DFT results

According to r²SCAN, La$_{3}$BeScS$_{7}$ [P6$_{3}$, no. 173] has an electron density of states mass of 4.5 m_e, an effective density of conduction states at 300 K of 2.4e+20 per cm³, a distance to the next conduction band of 0.99 eV, a hole mass of 1.1 m_e, a hole density of states mass of 1.9 m_e and an effective density of valence states at 300 K of 6.4e+19 per cm³. At the r²SCAN level, Hf$_{3}$Zr [P6$_{3}$/mmc, no. 194] shows a nearest neighbours (Hf–Hf) of 3.14 Å and a nearest neighbours (Hf–Zr) of 3.15 Å. According to HSE, Na$_{3}$SmTm$_{2}$O$_{6}$ [C2/m, no. 12] (remark: 4f levels left out) has a calculated least direct gap of 5.79 eV. According to r²SCAN, LaNb$_{6}$Sn$_{5}$ [R$\bar{3}$m, no. 166] has an interband ε2 (0.5 eV) of 65, an interband ε2 (0.75 eV) of 47, an interband ε2 (1 eV) of 37, an interband ε2 (1.25 eV) of 28, an interband ε2 (1.5 eV) of 25 and an interband ε2 (2 eV) of 19. At the r²SCAN level, MgPtAu$_{4}$ [C2/c, no. 15] shows an interband ε2 (0.5 eV) of 89, an interband ε2 (0.75 eV) of 41, an interband ε2 (1 eV) of 21, an interband ε2 (1.25 eV) of 15, an interband ε2 (1.5 eV) of 13 and an interband ε2 (2 eV) of 12. According to r²SCAN, Ca$_{2}$Ni$_{4}$SnAs$_{3}$ [P$\bar{4}$m2, no. 115] has an absorption of a small sphere in water (400 to 700 nm) of 24 μm²/μm³ and an absorption of a small sphere in water (700 to 1350 nm) of 7.7 μm²/μm³. According to r²SCAN, Tm$_{5}$Ge$_{3}$C [P6$_{3}$/mcm, no. 193] has an interband ε2 (0.5 eV) of 22, an interband ε2 (0.75 eV) of 15, an interband ε2 (1 eV) of 20, an interband ε2 (1.25 eV) of 28, an interband ε2 (1.5 eV) of 20 and an interband ε2 (2 eV) of 13. At the r²SCAN level, MgAu$_{2}$Zn [I$\bar{4}$m2, no. 119] shows an interband ε2 (3 eV) of 9.8 and an interband ε2 (5 eV) of 3.7. At the r²SCAN level, Co$_{2}$GaGe [P4/mmm, no. 123] shows a resistivity times mean free path along worst axis of 10.9 ×10⁻¹⁶ Ω m² and a spin polarisation of current of 48 %. According to r²SCAN, Ca$_{2}$NiCuGa [Imm2, no. 44] has an interband ε2 (0.5 eV) of 56, an interband ε2 (0.75 eV) of 43, an interband ε2 (1 eV) of 22, an interband ε2 (1.25 eV) of 18, an interband ε2 (1.5 eV) of 16 and an interband ε2 (2 eV) of 13. According to r2SCAN+rVV10, CsGdBeS$_{3}$ [Cmcm, no. 63] has a mean electron effective mass of 0.86 m_e. At the r2SCAN+rVV10 level, C$_{18}$H$_{24}$N$_{2}$O$_{4}$Pd [P$\bar{1}$, no. 2] shows a nearest neighbours (H–C) of 1.08 Å, a nearest neighbours (C–O) of 1.24 Å, a nearest neighbours (N–C) of 1.35 Å and a nearest neighbours (Pd–O) of 2.03 Å. According to r²SCAN, Ca5Si2O8(SO4) [Pnma] has a distance to the next valence band of 0.00 eV. At the r2SCAN+rVV10 level, Sr$_{2}$PdAu$_{3}$Sb$_{4}$ [P$\bar{4}$m2, no. 115] shows a mean interband ε2 from 800 to 2500 nm of 28. At the r²SCAN level, YAu$_{2}$Ga$_{2}$ [P4/nmm, no. 129] shows an absorption of a small sphere in water (400 to 700 nm) of 21 μm²/μm³ and an absorption of a small sphere in water (700 to 1350 nm) of 5.7 μm²/μm³. According to r²SCAN, YPd$_{2}$Au$_{3}$ [Imm2, no. 44] has a mean Bader basin volume (Y) of 14.7 Å³, a mean Bader basin volume (Pd) of 17.3 Å³ and a mean Bader basin volume (Au) of 20.4 Å³. At the r2SCAN+rVV10 shifted to the HSE06 gap level, C$_{9}$H$_{23}$N$_{3}$Si [P$\bar{1}$, no. 2] shows a refractive index at long wavelengths of 1.60, an electronic permittivity of 2.57, a refractive index at 589 nm of 1.62, a birefringence at long wavelengths of 0.014, a birefringence at 589 nm of 0.018 and a Abbe number of 53. According to r²SCAN, ScCu$_{3}$ [Pm$\bar{3}$n, no. 223] has a colour CIELAB (L*) of 85, a colour CIELAB (a*) of -2, a colour CIELAB (b*) of 11 and a colour CIELAB (C*) of 12. At the r²SCAN level, TaPd$_{6}$Au [P4/mmm, no. 123] shows a calculated band gap of 0.00 eV. According to r2SCAN shifted to the HSE06 gap, ordered Rb<sub>0.5</sub>Li<sub>0.5</sub>NO<sub>3</sub> [C2/c] has a refractive index at 589 nm (at 28° from c) of 1.38, a refractive index at 589 nm (along b) of 1.65 and a refractive index at 589 nm (at 46° from a) of 1.65. According to r²SCAN, BaPd5Au7 [Imm2] has a volume of 18.5 Å³/atom. At the r²SCAN level, AgMnSeF$_{2}$ [P4/mmm, no. 123] shows an electrons per atom (filled shells, F 2p) of 5.7 and a band centre from the Fermi level (filled shells, F 2p) of -5.88 eV. At the r²SCAN level, Ca$_{2}$Pd$_{2}$In$_{3}$ [C2/m, no. 12] shows an elastic constant (C46) of -0.5 GPa. According to r2SCAN+U, Li4V3(CO3)6 [P-1] has a states at the Fermi level per eV per atom of its element (V 3d) of 1.72, a states at the Fermi level per eV per atom of its element (C 2p) of 0.031 and a states at the Fermi level per eV per atom of its element (O 2p) of 0.032. According to r²SCAN, Hf2Ni2Ir [P4/mbm] has a reflectance (450 nm) of 45 %, a reflectance (550 nm) of 53 %, a reflectance (633 nm) of 56 % and a reflectance (650 nm) of 57 %. According to r²SCAN, Ti$_{3}$WAl [C2/m, no. 12] has a site moments (W) of -0.08 μB. At the HSE level, RbLiSeCl$_{6}$ [P312, no. 149] shows a calculated band gap of 3.89 eV. At the r²SCAN level, Rb2TlAcF8 [P2/m] shows a mean electron effective mass of 1.10 m_e. According to HSE, RbSmGeS$_{4}$ [P2$_{1}$/m, no. 11] (remark: 4f levels left out) has a calculated least direct gap of 3.30 eV. At the r²SCAN level, Sc$_{6}$TiIn$_{5}$ [Cmmm, no. 65] shows a resistivity times mean free path along worst axis of 38.2 ×10⁻¹⁶ Ω m² and a spin polarisation of current of -31 %. At the r²SCAN level, SrMg$_{9}$Ir$_{2}$ [I4$_{1}$/amd, no. 141] shows a formation energy of -0.24 eV/atom. At the r²SCAN level, TlSm$_{2}$F$_{7}$ [Cmmm, no. 65] shows a mean electron effective mass of 1.20 m_e.